{"compound": "F_O defect in a-In-Ga-Zn-O with a cation ratio of In:Ga:Zn = 1:1:2", "system": "at an O site with original bond lengths of 1.92 and 1.95 Å (Zn–O) and 2.11 Å (In–O), E_F at the CBM, relative to ½F2 and ½O2", "method": "HISS", "remark": "a learned potential made the glass; not checked against measurements; one site in one model; includes a lasting rearrangement of the glass", "defect formation energy, q = -1 [eV]": -0.62}
{"compound": "atomic Ni adsorbed on Ni/Si-terminated NiSi(111) precovered with 13.0 Si per nm²", "system": "surface cell area 1.16 nm²", "method": "optB88-vdW//rev-vdW-DF2", "remark": "the same calculation in rev-vdW-DF2 missed its lab check on clean surfaces", "formation energy referenced to solid Ni [eV]": -0.33, "adsorption energy difference from the bare surface (positive if weaker) [eV]": 0.15}
{"compound": "CH3C(C)CH3 on the Si-terminated (110) surface of Mo5Si3", "method": "r²SCAN+rVV10//rev-vdW-DF2", "remark": "the same calculation in rev-vdW-DF2 missed its lab check", "E_f (vs. CH4(g), H2(g)) [eV]": 3.23}
{"compound": "interstitial H near the interface of monoclinic HfO2(001) on amorphous SiO2", "system": "1.5 Å into the amorphous SiO2 from interface 1, bonded to 1 O at charge +1, bonded to 1 Hf + 1 Si at charge -1, Fermi level at the VBM of monoclinic HfO2, against H2 molecules", "method": "HISS", "remark": "one site in one model; the H stays a proton, with its electrons on the stack's own atoms; not checked against measurements", "formation energy (q = 0) [eV]": 1.83}
{"compound": "CH3CH2CH2 on CsCl-type RuSi(110) terminated by both Ru and Si", "method": "RPBE//rev-vdW-DF2", "remark": "the same calculation in rev-vdW-DF2 missed its lab check", "E_f (vs. CH4(g), H2(g)) [eV]": 2.83}
{"compound": "Ni(111) with adsorbed CCHCCHC", "method": "optB88-vdW//rev-vdW-DF2", "remark": "the same calculation in rev-vdW-DF2 missed its lab check", "E_f (vs. CH4(g), H2(g)) [eV]": 6.45}
{"compound": "Ir(111) with adsorbed IrF2", "method": "rev-vdW-DF2", "remark": "this method missed its lab check", "formation energy referenced to solid Ir and gas-phase HF and H2 [eV]": 1.28}
{"compound": "O vacancy near the amorphous HfO2/amorphous InGaZn4O7 interface", "system": "z = 6.7 Å into a-InGaZn4O7 (z = 0 at interface 1), bonding neighbors: 2 Ga, 1 Zn, E_F = 0 at the a-InGaZn4O7 VBM, O2 molecules as chemical potential reference", "method": "HISS", "remark": "one site in one model; not checked against measurements", "formation energy (q = +1) [eV]": 1.69, "formation energy (q = 0) [eV]": 4.04}
{"compound": "an interstitial O2 molecule in amorphous In-Ga-Zn oxide (In:Ga:Zn = 1:2:1)", "system": "at a site beside a void where it rests at charge 0 as a triplet O2 molecule, with O bonded to no metal, and O bonded to Zn at 2.32 Å, Fermi level at the conduction band minimum, against O2 gas", "method": "HSE06", "remark": "a learned potential made the glass; not checked against measurements, and a related check on crystals missed; without dispersion; one site in one model", "defect formation energy, q = 0 [eV]": 1.66, "defect formation energy, q = -1 [eV]": 0.64, "defect formation energy, q = -2 [eV]": 0.12}
{"compound": "interstitial Cl in amorphous In-Ga-Zn oxide (In:Ga:Zn = 1:3:6)", "system": "at a site where it rests at charge -1 as a chloride ion, with Cl bonded to Zn at 2.53 Å, Ga at 2.58 Å, Zn at 2.71 Å, Zn at 2.77 Å, In at 2.84 Å, Fermi level at the conduction band minimum, against ½Cl2", "method": "HISS", "remark": "a learned potential made the glass; not checked against measurements; one site in one model", "defect formation energy, q = -1 [eV]": -1.54}
{"compound": "tantalum vacancy in amorphous Ta4N5", "system": "site-averaged", "method": "RPBE on r²SCAN geometries", "remark": "not checked against measurements; a learned potential made the glass; sites were chosen for an easy hop of the host's atom", "energy to form the vacancy, with the removed Ta atom placed in bulk Ta [eV]": 1.57}
{"compound": "V_O near the a-HfO2/1L-WS2 interface", "system": "in a-HfO2, 2.1 Å from interface 1, site bonded to 3 Hf, E_F at the monolayer WS2 VBM, referenced to molecular O2", "method": "HISS", "remark": "one site in one model; a lower structure may be missing; not checked against measurements", "formation energy (q = +2) [eV]": 0.34}